DFT results

Crystal, Space group, Functional, Result
monoclinic La4N2S3, C2/c, DFT (r2SCAN), occupation n_3p per S atom 4.7; band center ε_3p − E_VBM of occupied S states -1.81 eV
monoclinic Au7In2SnSb2, C2/m, DFT (r2SCAN), occupation n_5p per Sb atom 3.3; DOS-weighted average of E − E_F over occupied Sb 5p states -3.32 eV
monoclinic C14H13NOS, P21, r2SCAN+rVV10, occupation n_2p per N atom 3.5; band center ε_2p − E_VBM of occupied N states -3.08 eV; occupation n_3p per S atom 3.7; band center ε_3p − E_VBM of occupied S states -3.05 eV
Rb5TlF6, C2/m, DFT (r2SCAN), occupation n_4p per Rb atom 6.0; band center ε_4p − E_VBM of occupied Rb states -8.51 eV; occupation n_6s per Tl atom 1.8; band center ε_6s − E_VBM of occupied Tl states -2.47 eV; occupation n_6p per Tl atom 0.5; band center ε_6p − E_VBM of occupied Tl states -2.20 eV
rhombohedral Ce3Y5N8, R-3m, DFT (r2SCAN), occupation n_2p per N atom 4.1; DOS-weighted average of E − E_F over occupied N 2p states -3.02 eV
BaCaAg2Sb2, P-3m1, r2SCAN+rVV10, occupation n_5p per Sb atom 4.6; band center ε_5p − E_VBM of occupied Sb states -2.71 eV
Cr3Fe3GeAs2, P-62m, DFT (r2SCAN), occupation n_4p per Ge atom 3.4; DOS-weighted average of E − E_F over occupied Ge 4p states -4.00 eV; occupation n_4s per As atom 1.6; DOS-weighted average of E − E_F over occupied As 4s states -12.20 eV; occupation n_4p per As atom 4.0; DOS-weighted average of E − E_F over occupied As 4p states -4.42 eV
orthorhombic Ni2BiTe, Pbcm, DFT (r2SCAN), occupation n_3d per Ni atom 8.9; DOS-weighted average of E − E_F over occupied Ni 3d states -1.87 eV; occupation n_6s per Bi atom 1.9; DOS-weighted average of E − E_F over occupied Bi 6s states -11.25 eV; occupation n_6p per Bi atom 3.3; DOS-weighted average of E − E_F over occupied Bi 6p states -3.60 eV